Simulation summary

compound	symmetry	case	method	ΔEf [eV]
rhombohedral Pt2Cu4Al9	R3, rhombohedral	neutral aluminum vacancy defect (site 4 of 5), 30-atom host supercell, chemical potentials taken from the elemental phases	DFT (PBEsol)	1.24